| Formula | Case | Theory | Remark | Result | experimental value |
|---|---|---|---|---|---|
| HfI4/θ-TaN(0001), bare Ta termination | coverage 1.12 per nm², intact | r²SCAN+rVV10 | partly dissociated, with a bond stretched by over 18%; the surface is metastable, as it has a lower form | minimum I-Ta distance between adsorbate I and surface Ta 2.80 Å; minimum Hf-Ta distance between adsorbate Hf and surface Ta 2.77 Å; largest change in d(Hf–I) from the free to the adsorbed molecule 0.551 Å | - |
| gas-phase ligand exchange Si(CH3)3(N(CH3)2) + AlH3 → SiH(CH3)3 + AlH2(N(CH3)2) | - | ωB97X-D3(BJ) | - | activation entropy at 298 K and 1 bar relative to the separated reactants on the singlet surface -184.5 J/(mol K); zero-point energy correction to the activation enthalpy from separated reactants (singlet pathway) 17.2 kJ mol⁻¹ | - |
| amorphous In-Ga-Zn-O (In:Ga:Zn = 10:1:1) | O atom (bonded to 3 In; 3.28 Å from the defect) at an O vacancy (charge 0; the missing O was bonded to 2 In and 1 Zn; nearest metals In at 1.7 Å, In at 1.9 Å, Zn at 2.1 Å, In at 3.4 Å and In at 3.5 Å) | LAK on r²SCAN geometries | such values missed their lab check; a learned potential made the glass; it may ionize in a larger cell | ¹⁷O quadrupolar coupling constant C_Q 3.60 MHz | - |
| H at an interstitial site in amorphous Ga-Zn oxide (Ga:Zn = 1:5 at. ratio) | 150-atom sample no. 5 | DD-PBE0 + transition-state theory with r²SCAN prefactors | a learned potential made the glass; the activation energy is too high, to judge by measurements | base-10 logarithm of the defect diffusivity in cm²/s at 100 °C in the +1 charge state -18.5; base-10 logarithm of the defect diffusivity in cm²/s at 200 °C in the +1 charge state -14.6; base-10 logarithm of the defect diffusivity in cm²/s at 300 °C in the +1 charge state -12.0; base-10 logarithm of the defect diffusivity in cm²/s at 400 °C in the +1 charge state -10.3 | - |
| Ni–Cs pair (neutral atoms, isolated) | lowest electronic state found, relative to the separate atoms | scalar-relativistic PBE0 | not checked against measurements | interatomic potential at 0.7 Å 709.2 eV; interatomic potential at 0.8 Å 425.1 eV; interatomic potential at 0.9 Å 254.6 eV; interatomic potential at 1 Å 154.0 eV; interatomic potential at 1.1 Å 94.70 eV; interatomic potential at 1.2 Å 59.05 eV | - |
| interstitial H in amorphous InGaZnO4 (cooled at 270 K/ps) | 168-atom sample no. 4 | r2SCAN | a learned potential made the glass; not checked against measurements; the RPA puts such levels lower in energy | Ec − E(+1/-1) between the ground-state sites of the two charge states (q = -1: hydride only) -0.91 eV; (+1/-1) charge transition level below the conduction band minimum, between the most stable site of each charge state -0.56 eV | - |
| diamond cubic Si | point defect Cu_i, net spin 0 μB at charge +1 and 1 μB at charge 0 | HSE06 | depends on the cell's size | (1+/0) donor level above the valence band 1.04 eV; donor ionization energy (1+/0) 0.10 eV | Si (Fd-3m): defect level below the conduction band = 0.15 eV (for Cu, donor, interstitial Cu) |
| 3C-SiC | point defect Si_C, in its lowest form at each charge | HSE06 | not checked against measurements | (1+/0) donor level above the valence band 0.36 eV; ∂(ε(+1/0) − E_VBM)/∂P 6 meV/GPa; pressure coefficient of EC − ε(+1/0) -9 meV/GPa | - |
| oxygen-vacancy–nitrogen complex near the interface of an amorphous HfO2 film on amorphous InGaZn4O7 | 6.7 Å into the amorphous InGaZn4O7 from interface 1 | r2SCAN | one site in one model; shallow levels aren't counted; includes a wider rearrangement of the stack | stable charge state at the VBM of amorphous InGaZn4O7 3 e; most stable charge state when EF lies at the CBM of a-InGaZn4O7 -1 e | - |
| bare (0001) face of ruthenium | inhibitor layer of methoxytrimethylsilane (bound by SiMe3(OMe) → SiC4H11O* + ½ H2), 1.57 nm² cell | RPBE//r²SCAN+rVV10 | r2SCAN+rVV10 missed its lab check on layers' densities and losses; a molecule has in effect broken | incremental reaction energy per molecule from 0.6 to 1.3 molecules per nm² 0.65 eV; incremental reaction energy per molecule from 1.3 to 1.9 molecules per nm² 0.81 eV; incremental reaction energy per molecule from 1.9 to 2.5 molecules per nm² 1.57 eV; incremental reaction energy per molecule from 2.5 to 3.2 molecules per nm² 3.31 eV | - |
| HfSiO4 film on the Si(001) substrate | Si atom (bonded to 4 Si at 2.32 to 2.40 Å; 1.8 Å into the Si from the interface) in a stack | HSE06 ΔSCF | atoms' shifts narrowly missed their lab check; one small model of the interface; the frozen core made Si's shifts 12% too large in test molecules | silicon 2p binding energy minus its average over the interior of the Si layer -0.21 eV | - |
| polar orthorhombic (Pca21) HfO2 with Ti on 3.12% of the cation sites | stress-free, one quasi-random Hf31TiO64 cell | r2SCAN | not checked against measurements | mean electronic dielectric constant 4.77 | - |
| gas-phase electron-impact dissociative ionization Fe(CO)4(NH3) + e⁻ → NH3⁺ + Fe(CO)4 + 2e⁻ | - | PBE0-D3(BJ)//ωB97X-D3(BJ) | not checked against measurements; the double hybrid and the other functionals disagree; a ground state's spin is unsure | thermodynamic threshold (T = 0 K) 10.93 eV | - |
| Na–Ca pair (neutral atoms, isolated) | lowest electronic state found, head-on collision, by centre-of-mass energy | scalar-relativistic ωB97M-V | not checked against measurements | closest-approach distance at 1 eV 2.499 Å; closest-approach distance at 3 eV 2.040 Å; closest-approach distance at 10 eV 1.538 Å; closest-approach distance at 30 eV 1.211 Å; closest-approach distance at 100 eV 0.864 Å; closest-approach distance at 300 eV 0.610 Å | - |
| orthorhombic Pca2_1 ZrO2 with Al and Ga on 6.25% and 6.25% of the cation sites and compensating V_O on 3.12% of the O sites | stress-free, one quasi-random Zr28Al2Ga2O62 cell, uniform polarization reversal with oxygen crossing the cation planes, through Pbcm | r²SCAN+rVV10 | this method missed its lab check; the polar phase is strongly distorted; includes an atom's hop to another site; real films switch at far lower fields | theoretical intrinsic coercivity from the steepest slope of the polarization-reversal path, forward 19.3 MV/cm; Ec (intrinsic, max. path slope, backward) 11.8 MV/cm | - |
| gas-phase ligand exchange MoH2Cp2 + Zn(C2H5)2 → MoH(C2H5)Cp2 + ZnH(C2H5) | - | transition-state theory with Eckart tunneling on ωB97M-V//ωB97X-D3(BJ) | not checked against measurements; part of the path wasn't followed, so the barrier may be higher | log10 of the ratio of reaction rate to collision rate at 100 °C in the high-pressure limit -28.9; log10 of the ratio of reaction rate to collision rate at 200 °C in the high-pressure limit -24.2; log10 of the ratio of reaction rate to collision rate at 300 °C in the high-pressure limit -21.2; log10 of the ratio of reaction rate to collision rate at 400 °C in the high-pressure limit -19.0 | - |